Calculated properties

crystal  system  functional  remark  transition level above valence band (+1/0) [eV]  pressure coefficient of the transition level's height above the valence band (+1/0) [meV/GPa]  pressure coefficient of the transition level's depth below the conduction band (+1/0) [meV/GPa]
monoclinic gallium oxide  zinc-germanium pair (ZnGa–GeGa), ground-state structure at each charge state q  HSE  not checked against measurements  0.72  -10  56